Simulation summary

| Formula | Case | Method | Mean distance from N to 4 Zn neighbours (for the defect's N) [Å] |
|---|---|---|---|
| ZnO (zinc(II) oxide) | N<sub>O</sub> center, trigonal C_3v center, charge q = -1 | HSE06 at r²SCAN's lattice | 1.909 |